First-principles data

CuFe3O6 (space group R3); r2SCAN+U; shear modulus 92 GPa; elastic modulus 240 GPa
TiCuSi (space group Pnma); r2SCAN meta-GGA; shear modulus 84 GPa; elastic modulus 215 GPa